Simulation summary

[LDA] V2CrMn(110) [Fm-3m], 6.1 Å film (remark: doubtful: it includes the strain energy of another functional's geometry): specific surface energy = 3.68 J/m^2
[MS-B86bl] MgZr4N5 [I4/m]: average DOS within approximately ±0.4 eV of the Fermi level = 0.217 states/eV per atom